According to r2SCAN, Mg4Rh2Ag [R-3m] has a ΔEf of -0.32 eV/atom.
According to r2SCAN, Sr2MgAl3 [R-3m] has an ε″ (interband, 0.5 eV) of 40, an ε″ (interband, 0.75 eV) of 36, an ε″ (interband, 1 eV) of 36, an ε″ (interband, 1.25 eV) of 25, an ε″ (interband, 1.5 eV) of 19 and an ε″ (interband, 2 eV) of 15.
According to r2SCAN, Ca2AuIn8 [P4/mmm] has a DOS at EF of 0.41 per eV per atom.
According to r2SCAN, CsPuO4 [P21/c] has an electron DOS mass mde of 4.0 m0, a NC (300 K) of 2e+20 per cm³, an energy distance to the next-lowest conduction band with the same spin orientation of 0.02 eV, a spin splitting between the conduction band edges of 0.02 eV, a hole mass of 6.9 m0 and a DOS effective mass m*_DOS (holes) of 7.5 m0.
According to r2SCAN, Rh5IrZn6 [Cmmm] has an ε″ (interband, 0.5 eV) of 29, an ε″ (interband, 0.75 eV) of 17, an ε″ (interband, 1 eV) of 11, an ε″ (interband, 1.25 eV) of 8.3, an ε″ (interband, 1.5 eV) of 7.2 and an ε″ (interband, 2 eV) of 9.6.
At the r2SCAN level, Mn3Ge [Pm-3n] shows a free-carrier plasma energy without interband screening of 1.97 eV, a lowest plasmon energy of 18.12 eV, a fraction of incident sunlight absorbed by an opaque specimen of 45 %, a daylight transmission at 10 nm thickness of 27 % and a mean imaginary part of the interband dielectric function from 800 to 2500 nm of 43.
According to r2SCAN, La6Ag3Ga [P21/m] has a La-5d N(EF) per eV per La atom of 0.99, a La-4f N(EF) per eV per La atom of 0.12, an Ag-4d N(EF) per eV per Ag atom of 0.053, a Ga-4s N(EF) per eV per Ga atom of 0.031 and a Ga-4p N(EF) per eV per Ga atom of 0.34.
According to r2SCAN, WPt12Ga3 [P4/mmm] has a magnetisation μ0M of 0.009 T and a spin polarization at EF of 5 %.
According to r2SCAN+rVV10, C28H26N4NiO10 [P-1] has a local magnetic moment on Ni of 1.65 μB.
At the r2SCAN+U level, K4NaCe3O8 [R-3m] shows a calculated bandgap of 0.00 eV.
At the r2SCAN+U+rVV10 level, (NH4)2Mn3(P2O7)2·2H2O [P21/c] shows an effective mass of electrons of 0.49 m0.
At the r2SCAN+rVV10 shifted to the HSE06 gap level, Cs2Pb2O3 [I213] shows a long-wavelength refractive index of 2.12, a high-frequency relative permittivity of 4.50, a refractive index at 589 nm of 2.29, an E_onset (direct absorption, α = 1/μm) of 2.48 eV, a calculated absorption onset energy minus bandgap of 0.02 eV and an E_onset (direct absorption, α = 10/μm) of 3.26 eV.
At the r2SCAN level, Lu3Ga5O12 garnet shows a bulk modulus divided by modulus of rigidity of 1.98, a longitudinal sound velocity vL of 6.24 km/s, a S-wave velocity VS of 3.43 km/s, an average sound velocity of 3.82 km/s, a Debye temperature TD of 507 K and a glass limit of κ_lat of 1.4 W/m·K.
According to r2SCAN, Bi6AsO12 [R-3] has an average Bi Bader charge of 1.99 e, an average As Bader charge of 2.81 e and an average O Bader charge of -1.23 e.
At the r2SCAN level, Bi4Mg(P2O7)4 [P1] shows a number of electrons in occupied 6s states per Bi atom of 1.7, a barycentre of the filled part of the Bi 6s band referenced to the Fermi energy of -8.08 eV, a number of electrons in occupied 6p states per Bi atom of 1.2, a barycentre of the filled part of the Bi 6p band referenced to the Fermi energy of -5.10 eV, a number of electrons in occupied 3p states per P atom of 1.1 and a barycentre of the filled part of the P 3p band referenced to the Fermi energy of -5.70 eV.
At the r2SCAN level, Ca3Ni2Zn9 [Immm] shows a CIE L* of 84, an a* coordinate in CIELAB color space of -1, a color parameter b* of 3 and a metric chroma C*ab of 3.
At the r2SCAN+rVV10 level, Rb3NaCe2S6 [C2/m] shows an electron DOS mass mde of 25 m0, a NC (300 K) of 3.1e+21 per cm³, an energy separation between the two lowest conduction bands of 0.00 eV, a hole mass of 3.6 m0, a DOS effective mass m*_DOS (holes) of 11 m0 and a NV (300 K) of 9e+20 per cm³.
According to r2SCAN, LaNb6Sn6 [P6/mmm] (remark: metallic, and in good metals electrons carry most of the heat) has a bulk modulus divided by modulus of rigidity of 1.55, a longitudinal sound velocity vL of 5.31 km/s, a S-wave velocity VS of 3.13 km/s, an average sound velocity of 3.47 km/s, a Debye temperature TD of 370 K and a glass limit of κ_lat of 0.83 W/m·K.
At the r2SCAN+U level, RbFeCl3·2H2O [Pcca] shows an electric field gradient Vzz at Rb of -2.59 ×10²¹ V/m², a (Vxx − Vyy)/Vzz at the Rb site of 0.15, an absolute value of the nuclear quadrupole coupling constant of rubidium of 8.35 MHz, a highest nuclear quadrupole resonance frequency of rubidium of 4.19 MHz, an electric field gradient Vzz at Fe of 19.1 ×10²¹ V/m² and a (Vxx − Vyy)/Vzz at the Fe site of 0.19.
At the r2SCAN level, Mg3MnTa3N8 [R-3m] shows a Mn-3d N(EF) per eV per Mn atom of 0.21, a Ta-5d N(EF) per eV per Ta atom of 0.47 and a N-2p N(EF) per eV per N atom of 0.073.
According to r2SCAN, W4Mn3 [P6/mmm] has a free-carrier plasma energy without interband screening of 2.43 eV, a minimum unscreened plasma energy over polarizations of 1.86 eV, a −ε1/ε2 at 633 nm of 0.03, a fraction of incident sunlight absorbed by an opaque specimen of 37 %, a daylight transmission at 10 nm thickness of 15 % and a bandwidth of hyperbolic dispersion of 0.00 eV.
According to r2SCAN+U, CrAm2O4 [I4/mmm] has an atomic volume of 12.9 Å³/atom.
According to r2SCAN, Mg2Rh9Ir [P4/mmm] has a number of electrons in occupied 4d states per Rh atom of 8.3, a barycentre of the filled part of the Rh 4d band referenced to the Fermi energy of -2.70 eV, a number of electrons in occupied 5d states per Ir atom of 7.8 and a barycentre of the filled part of the Ir 5d band referenced to the Fermi energy of -3.78 eV.
According to r2SCAN, Zn2Sn [Imm2] has a real part of the dielectric constant at a wavelength of 633 nm of -22 and an optical dielectric constant (imaginary part, 633 nm) of 30.